Calculated properties

* gaseous CF3CF=CHF, name: (Z)-1,2,3,3,3-pentafluoropropene: G0W0@ωB97X-D3(BJ)//ωB97X-D3(BJ) (remark: not checked against measurements) binding energy of occupied level 17 (counted from the highest, with levels of like energy grouped) 39.5 eV